Calculated properties

At the PBEsol level, the neutral antimony vacancy in Th<sub>2</sub>SbN<sub>2</sub> (I4/mmm, no. 139) (-2% biaxial (001) strain, 25-atom supercell, elemental reference states) shows a formation energy E<sub>f</sub> of 1.27 eV.